Computed values

With DFT-r2SCAN, we obtain for RhCu2Zn3 (Cmmm) a field gradient Vzz (Rh) of 4.54 ×10²¹ V/m² and a field gradient's asymmetry (Rh) of 0.08.
Calculations on Y2MgHfN (P4/mmm) with DFT-r2SCAN yield a field gradient Vzz (Y) of -9.63 ×10²¹ V/m², a field gradient's asymmetry (Y) of 0.34, a field gradient Vzz (Mg) of 0.12 ×10²¹ V/m², a field gradient's asymmetry (Mg) of 0.00, a quadrupole coupling size (Mg) of 0.598 MHz and a highest NQR line (Mg) of 0.179 MHz.
Calculations on LiTlGe2Cl6 (C2/c, no. 15) with r²SCAN+rVV10 yield a field gradient Vzz (Li) of -0.079 ×10²¹ V/m², a field gradient's asymmetry (Li) of 0.11, a quadrupole coupling size (Li) of 0.076 MHz, a highest NQR line (Li) of 0.038 MHz, a field gradient Vzz (Tl) of 8.81 ×10²¹ V/m² and a field gradient's asymmetry (Tl) of 0.60.
Calculations on Y3Cu2Ga9 (Immm) with DFT-r2SCAN yield a field gradient Vzz (Cu) of -1.10 ×10²¹ V/m², a field gradient's asymmetry (Cu) of 0.32, a quadrupole coupling size (Cu) of 5.85 MHz and a highest NQR line (Cu) of 2.98 MHz.
Calculations on RuH2Cl6 (C2/c, no. 15) with r²SCAN+rVV10 yield a field gradient Vzz (Ru) of 14.8 ×10²¹ V/m², a field gradient's asymmetry (Ru) of 0.30, a quadrupole coupling size (Ru) of 165 MHz, a highest NQR line (Ru) of 48.5 MHz, a field gradient Vzz (H) of 2.25 ×10²¹ V/m² and a field gradient's asymmetry (H) of 0.02.
Calculations on FrLiCO3 (P21/c, no. 14) with DFT-r2SCAN yield a field gradient Vzz (C) of 3.03 ×10²¹ V/m² and a field gradient's asymmetry (C) of 0.11.
Calculations on Sc2CoNiGa (Imm2, no. 44) with DFT-r2SCAN yield a field gradient Vzz (Sc) of -2.13 ×10²¹ V/m², a field gradient's asymmetry (Sc) of 0.87, a quadrupole coupling size (Sc) of 11.3 MHz, a highest NQR line (Sc) of 2.22 MHz, a field gradient Vzz (Co) of 3.91 ×10²¹ V/m² and a field gradient's asymmetry (Co) of 0.63.
With DFT-r2SCAN, we obtain for La2AgCuO2S2 (P-4m2) a field gradient Vzz (Ag) of -0.27 ×10²¹ V/m², a field gradient's asymmetry (Ag) of 0.00, a field gradient Vzz (La) of 8.15 ×10²¹ V/m², a field gradient's asymmetry (La) of 0.03, a quadrupole coupling size (La) of 40.6 MHz and a highest NQR line (La) of 8.70 MHz.
With DFT-r2SCAN, we obtain for Hf8MnCo2 (C2/m, no. 12) a field gradient Vzz (Mn) of 2.64 ×10²¹ V/m², a field gradient's asymmetry (Mn) of 0.42, a quadrupole coupling size (Mn) of 21.1 MHz, a highest NQR line (Mn) of 6.13 MHz, a field gradient Vzz (Co) of 4.58 ×10²¹ V/m² and a field gradient's asymmetry (Co) of 0.76.
With DFT-r2SCAN, we obtain for Cr2FeN (Cmcm, no. 63) a field gradient Vzz (Cr) of -0.83 ×10²¹ V/m², a field gradient's asymmetry (Cr) of 0.40, a quadrupole coupling size (Cr) of 2.99 MHz, a highest NQR line (Cr) of 1.54 MHz, a field gradient Vzz (Fe) of 3.04 ×10²¹ V/m² and a field gradient's asymmetry (Fe) of 0.78.
With DFT-r2SCAN, we obtain for Ba2LaRh4Sb3 (P-4m2, no. 115) a field gradient Vzz (Ba) of -6.82 ×10²¹ V/m², a field gradient's asymmetry (Ba) of 0.55, a quadrupole coupling size (Ba) of 38.9 MHz, a highest NQR line (Ba) of 20.4 MHz, a field gradient Vzz (La) of 24.4 ×10²¹ V/m² and a field gradient's asymmetry (La) of 0.00.
Calculations on BiCu2RuO6 (C2/c) with r²SCAN+U yield a field gradient Vzz (Bi) of -57.1 ×10²¹ V/m², a field gradient's asymmetry (Bi) of 0.72, a quadrupole coupling size (Bi) of 583 MHz, a highest NQR line (Bi) of 93.0 MHz, a field gradient Vzz (Cu) of -14.3 ×10²¹ V/m² and a field gradient's asymmetry (Cu) of 0.48.
Calculations on ordered BaAu3In0.5Ga0.5 (C2/m, no. 12) with DFT-r2SCAN yield a field gradient Vzz (Ba) of 2.64 ×10²¹ V/m², a field gradient's asymmetry (Ba) of 0.39, a quadrupole coupling size (Ba) of 15.1 MHz, a highest NQR line (Ba) of 7.71 MHz, a field gradient Vzz (In) of 10.6 ×10²¹ V/m² and a field gradient's asymmetry (In) of 0.56.
Calculations on BaVSe3 (P21/m, no. 11) with r²SCAN+rVV10 yield a field gradient Vzz (Ba) of 4.65 ×10²¹ V/m², a field gradient's asymmetry (Ba) of 0.09, a quadrupole coupling size (Ba) of 26.5 MHz, a highest NQR line (Ba) of 13.3 MHz, a field gradient Vzz (V) of 7.85 ×10²¹ V/m² and a field gradient's asymmetry (V) of 0.00.
With r²SCAN+rVV10, we obtain for C12H14CdN4O6 (P-1) a field gradient Vzz (Cd) of 5.02 ×10²¹ V/m² and a field gradient's asymmetry (Cd) of 0.85.
With DFT-r2SCAN, we obtain for Sc5Zr (P-62m) a field gradient Vzz (Zr) of 4.01 ×10²¹ V/m², a field gradient's asymmetry (Zr) of 0.00, a quadrupole coupling size (Zr) of 17.1 MHz and a highest NQR line (Zr) of 5.12 MHz.
Calculations on HfZrTiNi3PdAs4 (Pm, no. 6) with DFT-r2SCAN yield a field gradient Vzz (Hf) of -10.3 ×10²¹ V/m², a field gradient's asymmetry (Hf) of 0.15, a quadrupole coupling size (Hf) of 841 MHz, a highest NQR line (Hf) of 180 MHz, a field gradient Vzz (Zr) of -6.43 ×10²¹ V/m² and a field gradient's asymmetry (Zr) of 0.75.
With DFT-r2SCAN, we obtain for U2As (P21/m, no. 11) a field gradient Vzz (As) of 3.31 ×10²¹ V/m², a field gradient's asymmetry (As) of 0.86, a quadrupole coupling size (As) of 24.9 MHz and a highest NQR line (As) of 13.9 MHz.
With r²SCAN+U, we obtain for Tl2Co(SO4)2·6H2O Tutton salt a field gradient Vzz (S) of -0.75 ×10²¹ V/m², a field gradient's asymmetry (S) of 0.59, a quadrupole coupling size (S) of 1.26 MHz and a highest NQR line (S) of 0.668 MHz.
Calculations on Ag3Zn4In (Pmma, no. 51) with DFT-r2SCAN yield a field gradient Vzz (In) of 2.31 ×10²¹ V/m², a field gradient's asymmetry (In) of 0.85, a quadrupole coupling size (In) of 43.0 MHz and a highest NQR line (In) of 6.73 MHz.
Calculations on Zr4C2SbTe (P-6m2, no. 187) with DFT-r2SCAN yield a field gradient Vzz (C) of 0.17 ×10²¹ V/m², a field gradient's asymmetry (C) of 0.00, a field gradient Vzz (Sb) of -18.0 ×10²¹ V/m², a field gradient's asymmetry (Sb) of 0.00, a quadrupole coupling size (Sb) of 237 MHz and a highest NQR line (Sb) of 71.0 MHz.
With DFT-r2SCAN, we obtain for CoPd2Al8 (C2/m, no. 12) a field gradient Vzz (Co) of -5.03 ×10²¹ V/m², a field gradient's asymmetry (Co) of 0.86, a quadrupole coupling size (Co) of 51.1 MHz, a highest NQR line (Co) of 10.1 MHz, a field gradient Vzz (Pd) of 4.11 ×10²¹ V/m² and a field gradient's asymmetry (Pd) of 0.41.
Calculations on MnP4O11 (P21/c, no. 14) with r²SCAN+U yield a field gradient Vzz (Mn) of 1.87 ×10²¹ V/m², a field gradient's asymmetry (Mn) of 0.46, a quadrupole coupling size (Mn) of 14.9 MHz and a highest NQR line (Mn) of 4.31 MHz.
Calculations on SrPdSb (P-6m2, no. 187) with r²SCAN+rVV10 yield a field gradient Vzz (Sr) of -2.00 ×10²¹ V/m², a field gradient's asymmetry (Sr) of 0.00, a quadrupole coupling size (Sr) of 14.8 MHz, a highest NQR line (Sr) of 2.46 MHz, a field gradient Vzz (Pd) of 8.42 ×10²¹ V/m² and a field gradient's asymmetry (Pd) of 0.00.